DFT results

When the reaction Si-H* + aniline → Si-NHPh* + H2 on (110)-oriented silicon terminated with one hydrogen per topmost surface atom (slab cell with a surface area of 1.25 nm²) is calculated with HSE06-D3(BJ)//r2SCAN+rVV10 (remark: r2SCAN+rVV10 missed its lab check on barriers), the energy barrier with respect to the adsorbed state is 2.26 eV and the apparent barrier (transition state vs. separated reactants) is 1.68 eV.
When the SiH3O⁻ + BCl2 fragmentation channel in DEA to gaseous BCl2(OSiH3) is calculated with ωB97M-V//ωB97X-D3(BJ) (remark: not checked against measurements), the thermochemical reaction threshold ΔE(0 K) is 3.29 eV.
When interstitial H near the a-Al2O3/a-SiO2 interface (distance to interface 2 = 4.9 Å, in a-Al2O3, CN(O) = 1 at q = +1, CN(Al) = 2 at q = -1) is calculated with r²SCAN (remark: one site in one model; one charge is only metastable; the H stays a proton, with its electrons on the stack's own atoms; the same calculation in HSE06 missed its lab check), the Et − Ev (+1/0), a-Al2O3 is 4.39 eV.
When an isolated neutral Ni–In atom pair (lowest electronic state found, classical scattering, repulsive part of the potential, vs. center-of-mass energy) is calculated with scalar-relativistic MP2 (remark: not checked against measurements; far from CCSD(T), as second order isn't enough), the cross section for momentum transfer at an energy of 100 eV is 4.33 Å² and the cross section for momentum transfer at an energy of 300 eV is 2.75 Å².
We ran r2SCAN ΔSCF on r2SCAN+rVV10 geometries on an N atom (bonded to H and 2 C, and to Mg of the surface) of intact adsorbed HNMe2 on bare (100) face of MgO (coverage = 0.71/nm2) and found that its N 1s core-electron binding energy (CEBE) from the adsorbate-free substrate's vacuum level on a scale anchored to one measured line is 404.74 eV.
When an unsupported 6-cation-layer ZrO2 (100) slab cleaved from the antipolar Pbca phase (hkl in the 10.1 × 5.3 × 5.1 Å cell setting, NH-for-O substitution at 1 per 27 Å² on each face) is calculated with one-shot HSE06 on r2SCAN+rVV10 orbitals and geometries (remark: this method missed its lab check; sensitive to the arrangement of H; the k-mesh can miss a band edge), the ionisation energy I from bulk Ev (mean of top and bottom faces) is 7.69 eV.
We ran PBEsol on the band of the N-H stretch of hydrogen-bonded NH bonded to two Si (the higher in wavenumber of 2 such; one mode per cell) at the reacting site after the step N-H* + SiH2I2 → N-SiH2I* + HI on β-Si3N4(0001) surface terminated with 6.0 NH2 and 6.0 NH per nm² (A_cell = 1.5 nm²) (remark: the product may have lower forms) and found that its mean length of the bonds involved in the stretch is 1.046 Å.
We ran HSE06 on r2SCAN geometries on a Zn atom (bonded to 5 O; 3.85 Å from the defect) at an O vacancy (charge +2; the missing O was bonded to 3 In and 2 Zn; nearest metals In at 2.5 Å, In at 2.5 Å, Zn at 2.5 Å, In at 2.6 Å and Zn at 2.7 Å) in amorphous In-Zn mixed oxide with a molar In-to-Zn ratio of 1:5 (remark: such values missed their lab check; a learned potential made the glass) and found that its ⁶⁷Zn NQCC (C_Q) is 28.5 MHz.
When an N atom (bonded to 2 C) of gaseous N,N'-diisopropyl-N'',N''-dimethylguanidine (Hguan) (isolated molecular species) is calculated with RPBE ΔSCF on r2SCAN+rVV10 geometries, the N 1s binding energy (referenced to the vacuum level, calibrated to one measured line) is 402.56 eV and the N 1s chemical shift referenced to the nitrogen atom bonded to 3 H in the free NH3 molecule is -2.96 eV.
We ran rev-vdW-DF2 on *SiH2OCH3 decomposition to *CH3O + *SiH2 over the Si-terminated (021) facet of ZrSi2 (lattice constants c < a < b) (remark: not checked against measurements) and found that its ΔrE for separately adsorbed species is -0.43 eV.
When an H atom (neighbours In at 1.79 Å (which has 5 O); nearest O at 2.59 and 2.78 Å) at interstitial H (charge -1; as H on metal; nearest metals In at 1.8 Å, Ga at 2.8 Å, In at 3.1 Å, In at 3.1 Å and Zn at 3.2 Å) in amorphous InGaZnO4 of low density (4.75 g/cm³) is calculated with LAK on r2SCAN geometries (remark: such values missed their lab check, which had only other elements; a learned potential made the glass; usually not the lowest form at this charge), the ²H quadrupole coupling C_Q (eQV_zz/h) is 0.048 MHz and the asymmetry parameter η of the electric field gradient tensor is 0.08.
When H interstitial in amorphous In-Ga-Zn-O (In:Ga:Zn = 3:1:1) (S3 (168-atom structural model)) is calculated with r2SCAN + transition-state theory (remark: a learned potential made the glass; the activation energy is too high, to judge by measurements; corrected for the glass's own relaxation), the log₁₀(D / cm² s⁻¹) in charge state +1 at 100 °C is -16.8, the log₁₀(D / cm² s⁻¹) in charge state +1 at 200 °C is -13.6, the log₁₀(D / cm² s⁻¹) in charge state +1 at 300 °C is -11.5 and the log₁₀(D / cm² s⁻¹) in charge state +1 at 400 °C is -10.0.